First-principles data

DFT-r2SCAN gives Lomer edge dislocation with an C interstitial in Si [Fd-3m, No. 227] (Burgers vector 1/2⟨110⟩, line along ⟨110⟩, glide plane (001), core structure: 5/7 ring, one defect per 15.4 Å of line) (remark: not checked against measurements; the crystal between the cell's cores is strongly sheared) a charge transition level ε(+1/0) in the bulk, relative to the VBM of 0.12 eV and a charge transition level ε(0/-1) in the bulk, relative to the VBM of 0.69 eV.